First-principles data

SrFe₂C₂ in I4/mmm / DFT (r2SCAN) / stiffness matrix element C11: 259 GPa / stiffness matrix element C12: 54.5 GPa / stiffness matrix element C13: 37.7 GPa / stiffness matrix element C33: 177 GPa / stiffness matrix element C44: 35.5 GPa / stiffness matrix element C66: 133 GPa
Pt₂Zn in I4/mmm / DFT (r2SCAN) / DOS at E_F with SOC: 0.41 per eV per atom / spin-orbit-corrected cohesive energy E_coh: 4.33 eV per atom
Ni₂CuZn₅ in I4/mmm / DFT (r2SCAN) / reflectance at a wavelength of 450 nm: 54 % / reflectance at a wavelength of 550 nm: 43 % / reflectance at a wavelength of 633 nm: 40 % / reflectance at a wavelength of 650 nm: 44 %
Mg2AuGa8 in P4/mmm / DFT (r2SCAN) / real part of the dielectric function at 633 nm: -35 / imaginary dielectric function ε_2(633 nm): 29